DFT results

Within RS-DDH, tetragonal Ba3PtO4 (I4/mmm) is found to have a calculated band gap of 3.33 eV.

Within HISS, monoclinic CaPd2Sn (C2/m) is found to have a calculated band gap of 0.00 eV.

Within WC, YLiAu4 (R3m) (on the lattice of YPdAu4) is found to have a calculated band gap of 0.00 eV.

Within LAK, tetragonal Ti3Mo5 (P4mm) is found to have a calculated band gap of 0.00 eV.

wurtz-stannite CZSiS (biaxially strained by -1.5% in the (001) plane) was studied in hybrid DFT (HSE06), where its calculated band gap equals 2.78 eV. When unstrained Cu2ZnSiS4 (orthorhombic, wurtzite-derived, Pmn21) is measured, the band gap is 3.25 eV.

Within vdW-DF-cx, rhombohedral Ga5N3As2 (R3m) is found to have a calculated band gap of 0.00 eV.

Within DFT (r2SCAN), monoclinic AgZn2AlSeS3 (Cm) is found to have a calculated band gap of 2.22 eV.

Zn5Si (P-62m) was studied in DFT-PBEsol, where its calculated band gap equals 0.00 eV.

Within hybrid DFT (HSE06), tetragonal Y3Ni2Cu (P4/mmm) is found to have a calculated band gap of 0.00 eV.

Within hybrid DFT (HSE06), rhombohedral LuIn3GaN5 (R3m) is found to have a calculated band gap of 1.23 eV.

trigonal ordered ZnS0.5Te0.5 (P3m1) was studied in WC, where its calculated band gap equals 0.19 eV. In the lab, ZnS0.5Te0.5 (alloy) shows a band gap of 2.36 eV.

tetragonal Al4P2AsSb (I-4) was studied in GW (G0W0 from HSE06), where its calculated band gap equals 2.08 eV.